First-principles data

We ran r2SCAN+rVV10 on the (010) surface of B2P2H7F3 (P1) and found that its surface energy γ is 0.2 J/m^2.
When the (110) surface of half-Heusler HfCoSb (F-43m) (no spin) is calculated with r²SCAN, the surface energy γ is 1.9 J/m^2.
We ran r2SCAN+rVV10 on the (201) surface of LiGe2Br5 (C2/m) and found that its surface energy γ is 0.2 J/m^2.
When a (1 0 0)-oriented tetragonal P<sub>2</sub>O<sub>5</sub> surface (No. 92) is calculated with r²SCAN, the surface energy γ is 0.4 J/m^2.
We ran r2SCAN+rVV10 on a (10-14)-oriented rhombohedral Rh<sub>3</sub>GaCo<sub>2</sub>S<sub>8</sub> surface (No. 166) (remark: may be polar) and found that its surface energy γ is 1.2 J/m^2.
We ran r²SCAN on the (321) surface of LiZr3TaN6 (Ia-3) and found that its surface energy γ is 1.2 J/m^2.
When a (1 1 2)-oriented monoclinic SbTe<sub>4</sub> surface (No. 12) is calculated with r2SCAN+rVV10, the surface energy γ is 0.3 J/m^2.
We ran r²SCAN on a (1 0 0)-oriented cubic MgCa<sub>3</sub>O surface (No. 221) and found that its surface energy γ is 0.6 J/m^2.
When a (1 0 0)-oriented monoclinic NiWB<sub>2</sub> surface (No. 12) (ISPIN = 1) is calculated with r²SCAN, the surface energy γ is 2.5 J/m^2.
When the (211) surface of Ge3Si (I-42d) is calculated with r²SCAN (remark: may be polar), the surface energy γ is 1.3 J/m^2.
We ran r2SCAN+rVV10 on a (0 1 0)-oriented monoclinic Be<sub>3</sub>TeSe<sub>2</sub> surface (No. 9) and found that its surface energy γ is 0.6 J/m^2.
We ran r²SCAN on a (11-23)-oriented hexagonal Hg<sub>3</sub>CrMo<sub>2</sub>B<sub>6</sub>P<sub>12</sub> surface (No. 189) (ISPIN = 1) and found that its surface energy γ is 1.6 J/m^2.
We ran GGA-PBEsol on a (1 1 1)-oriented cubic Co<sub>4</sub>Li<sub>3</sub>Si<sub>8</sub> surface (No. 221) (ISPIN = 1) and found that its surface energy γ is 1.0 J/m^2.
We ran r²SCAN on a (3 1 0)-oriented cubic Bi<sub>12</sub>SiO<sub>20</sub> surface (No. 197) and found that its surface energy γ is 0.6 J/m^2.
We ran r²SCAN on the (100) surface of MgSiAs2 (Pna21) and found that its surface energy γ is 0.7 J/m^2.
We ran r2SCAN+rVV10 on a (0001)-oriented rhombohedral GaAuK<sub>2</sub> surface (No. 160) and found that its surface energy γ is 0.1 J/m^2.